α-dimagnesium silicate, neutral vacant O site by r2SCAN meta-GGA => net moment change per monovacancy (ΔM_vac) 0.00 μ_B
realgar (As4S4) (P21/c) by r2SCAN+rVV10 => calculated Eg 2.01 eV; vs measured: band gap = 2.5 eV (realgar)
Hf6N (P-31m) by r2SCAN+rVV10 => formation energy per atom -0.62 eV atom⁻¹
Bi6MoO12 (R-3) by r2SCAN+rVV10 => atomic volume 15.1 Å^3/atom
Sc7Ni3 (P6_3mc) by r2SCAN meta-GGA => crystallographic density Dx 4.09 g/cm^3, energy above the lowest-energy combination of other phases 44 meV per atom, cohesive energy 4.46 eV atom⁻¹, N(EF) 1.30 per eV per atom
AlGe(0 0 1) surface (P-1) by RPBE => DFT-RPBE OH adsorption energy -0.39 eV, energy of chlorine adsorption with the revised Perdew–Burke–Ernzerhof (RPBE) functional -0.83 eV, E_ads(Cl) − E_ads(OH) (RPBE) -0.447 eV
ZnBe2S3 (Cc) by HSE06 hybrid DFT => calculated minimum direct energy gap 4.36 eV
Nb3Ni(1 1 0) surface (Fm-3m) by RPBE => DFT-RPBE OH adsorption energy -1.44 eV
Ba3Ir2O9 (R-3c) by r2SCAN meta-GGA => B0 79 GPa
NbFeGe(0 1 1) surface (P-62m) by r2SCAN meta-GGA => surface energy γ 2.20 J/m2
Ca4GeN4 (P21/c), interstitial O by the study of a defect (r2SCAN, against HSE06's band edges) => defect formation enthalpy at mid-gap EF under the growth conditions most favourable to the defect 3.11 eV, interstitial formation energy at mid-gap (elemental reference) -2.33 eV
MgAl2O4 spinel (Fd-3m) by r2SCAN, averaged at 300 K, over all directions => average hole effective mass 3.73 m₀
PrRhI (P4/nmm) by r2SCAN+D4 => crystallographic density Dx 7.02 g/cm^3, energy above the lowest-energy combination of other phases 171 meV per atom, N(EF) 0.24 per eV per atom
CsYbS2 (P63/mmc) by r2SCAN+rVV10 => crystallographic density Dx 5.51 g/cm^3, energy above the lowest-energy combination of other phases -20 meV per atom, cohesive energy 4.23 eV atom⁻¹, N(EF) 0.42 per eV per atom
Ca8La8Co7PdNb8O48 (P1) by r2SCAN+U => atomic volume 12.5 Å^3/atom
ScMn2Al5 (I4/mmm) by r2SCAN meta-GGA => surface energy γ of the lowest-energy face in its most stable termination 1.48 J/m2, work function ϕ of the energetically favoured termination of the easiest-to-form crystal face 3.70 eV
ordered Hf0.8Zr0.2N (I4/m), Pb as a dilute alloying solute by r2SCAN meta-GGA => enthalpy of solution of Pb 4.97 eV, ΔH_sol(Pb) at saturation 4.97 eV, relaxation volume of the Pb solute 10.0 Å3
Ca3Ni4B4N3 (I4/mmm) by r2SCAN meta-GGA => crystallographic density Dx 4.69 g/cm^3, energy above the lowest-energy combination of other phases 16 meV per atom, cohesive energy 5.45 eV atom⁻¹, N(EF) 0.33 per eV per atom
Ca3Al8ZrO16 (Cm), non-spin-polarized by r2SCAN meta-GGA => crystallographic density Dx 3.95 g/cm^3, cohesive energy 6.26 eV atom⁻¹, N(EF) 0.273 per eV per atom
CuAuSn (F-43m) by r2SCAN meta-GGA => atomic volume 19.0 Å^3/atom
Bi4TeS5 (P21/m), (100) surface by band alignment in G0W0 (on r2SCAN's bands) => IP (G0W0) 5.88 eV, EA (G0W0, most stable surface) 4.49 eV
Cs2Mg3SnP4 (P-3m1) by r2SCAN+rVV10 => formation energy per atom -0.69 eV atom⁻¹
orthorhombic nickel orthoarsenate by r2SCAN meta-GGA => crystallographic density Dx 5.56 g/cm^3, energy above the lowest-energy combination of other phases -26 meV per atom, cohesive energy 4.58 eV atom⁻¹; vs measured: Ni3(AsO4)2 (xanthiosite, P21/c): density = 5.388 g/cm³ (calculated from X-ray cell)
Pd4Ge (P-1) by RPBE => energy of hydrogen adsorption with the revised Perdew–Burke–Ernzerhof (RPBE) functional -0.32 eV